the (31-43) twin boundary in hcp Zr by r2SCAN (remark: this method missed its lab check; may depend on the cell's size) => grain boundary energy per unit area 0.618 J/m^2, excess volume per unit interface area 0.07 angstrom
gaseous In(OEt)3, name: triethoxoindium by B2GP-PLYP-D3(BJ)//ωB97X-D3(BJ) (remark: not checked against measurements) => vertical IP 9.71 eV, adiabatic ionisation energy 8.73 eV, adiabatic electron affinity (EA_a) 1.43 eV, VDE of the anion 2.68 eV
O-atom loss on electron ionization of gaseous ClCO (products: CCl⁺ + O + 2 e⁻) by CCSD(T)//ωB97X-D3(BJ) (remark: not checked against measurements) => thermodynamic threshold (T = 0 K) 15.93 eV
surface reaction C6H6(ads) + O(ads) → cyclo[CCHCHCHCHCH](ads) + OH(ads) on Mo(321) by rev-vdW-DF2 => C-H separation at the saddle point for the dissociating bond 1.55 angstrom, H-O bond length in the transition state (forming bond) 1.20 angstrom, magnitude of the imaginary frequency at the transition state in the rigid-slab approximation 1361 cm⁻¹, Q_ads^TS (Bader, net) -1.45 e, zero-point vibrational energy correction to the forward reaction barrier -0.06 eV
amorphous Si2N2O with surface coverages of 1.7 nm⁻² for NH2, 3.4 nm⁻² for OH and 3.4 nm⁻² for NH, reaction O-H* + AsH3 → O-AsH2* + H2, supercell area of 1.18 nm² by r2SCAN+rVV10 (remark: not checked against measurements; its edge-sharing tetrahedra may be unusually reactive; one patch of a glass that a learned potential made; the slab has a lower form) => ΔE_r for forming the adsorbed products from the non-interacting reactants 0.36 eV, reaction energy from the separated reactants to the separated products 0.40 eV, annealed-surface reaction energy, separated reactants to separated products 0.29 eV, energy of desorption of the volatile product 0.04 eV
otherwise H-saturated Si(110), reaction GeH3Cl(g) → GeH3* + Cl* (dissociative adsorption) at two bonded surface atoms (bare Si and bare Si), surface supercell of 1.25 nm² by HSE06-D3(BJ)//r2SCAN+rVV10 with a CCSD(T) cluster correction (remark: not checked against measurements) => adsorption energy of the reactant before it reacts (negative values mean binding) -0.54 eV, product energy referenced to the separated reactants -2.88 eV
S⁺ fragment ion production via e⁻ + MoSCl3 → MoCl3 + S⁺ + 2e⁻ in the gas phase by PBE0-D3(BJ)//ωB97X-D3(BJ) (remark: not checked against measurements) => thermodynamic threshold (T = 0 K) 14.36 eV
substitutional Ru atom in the top layer of Rh(100) by BEEF-vdW on rescaled rev-vdW-DF2 geometries (remark: the same calculation in rev-vdW-DF2 missed its lab check on pure metals) => E_f(Ru_Rh) with respect to solid Ru and Rh 0.47 eV, E_seg (vs. equivalent site 3.7 Å deep, negative when this site is preferred) 0.40 eV
HCOOH adsorbed on AlN(0001), with NH2 on three in four of the top Al atoms and NH3 on the rest, coverage 1.00 per nm², intact by RPBE-D3//r2SCAN+rVV10 (remark: not checked against measurements; the slab has an unscreened polarization field; at best metastable, as a reacted form is lower in r2SCAN+rVV10) => adsorption energy, defined as E(adsorbate/surface) − E(surface) − E(free adsorbate) -0.57 eV
low-density non-crystalline InGaZnO4 (mass density 4.75 g/cm³), O atom (bonded to 1 Ga and 2 Zn at 1.80 to 1.96 Å), pristine, quenched model 2 by r2SCAN (remark: such values missed their lab check; a learned potential made the glass) => ¹⁷O QCC (C_Q) 4.44 MHz, asymmetry parameter of the nuclear quadrupole interaction 0.78
bare Ru(0001) surface, reaction RuO4 → RuO3* + O* at a full inhibitor layer of CF3COOH (bound by CF3COOH → C2O2F3* + ½ H2; 6.3 per nm²), less one molecule per cell,, supercell area of 1.57 nm² by rev-vdW-DF2//r2SCAN+rVV10 (remark: not checked against measurements; the inhibitors move aside, over an unknown barrier) => ΔE_r for forming the adsorbed products from the non-interacting reactants -4.08 eV
Si40O70 model of amorphous SiOₓ with x = 1.75, reaction Si-O + NH3 → Si-NH2 + H-O of one molecule with one Si-O bond, single typical site: bond length 1.61 Å, Si under attack with 4 O neighbors, departing O with 2 Si neighbors and a bond angle of 142° by PBE0-D3(BJ) on r2SCAN+rVV10 geometries (remark: not checked against measurements; the glass is a bond-switching model; other bonds change too) => pre-reactive complex energy relative to the separated reactants (free molecule and empty glass) -0.50 eV